Compound & System & Functional & Remark & Arrhenius activation energy of the reaction from the adsorbed state (250 °C) [eV] & Log10 of the rate constant of the reaction from the adsorbed state in s⁻¹ (250 °C) \\
\hline
monoclinic ZrO$_2$($\bar{1}$11), hydroxylated (4.5 bridging OH per nm²) & reaction O-H* + HfCl4 → O-HfCl3* + HCl, at a gas pressure of 10 Pa, in a 1.33 nm² simulation cell & transition-state theory on optB88-vdW//r²SCAN+rVV10 & r2SCAN+rVV10 missed its lab check on sticking probabilities; a higher saddle may lie on the way; an unconfirmed saddle; includes a rearrangement of the surface; the saddle covers only part of the step; the saddle may be that of another motion; with estimated vibrations & 1.04 & 3.2 \\